Computed values

We ran rigid-ion Morse (force field) on rutile SnO$_2$ in P4$_2$/mnm (Pnnm starting model) and found that its E − E$_{rutile}$ is 0.000 meV atom⁻¹.

We ran DFT (PBE) on pyrite-type GeO$_2$ and found that its E − E$_{rutile}$ is 220.7 meV atom⁻¹.

When anatase TiO$_2$ is calculated with MACE-MPA-0+D3(BJ) (machine-learned potential), the E − E$_{rutile}$ is -3.61 meV atom⁻¹.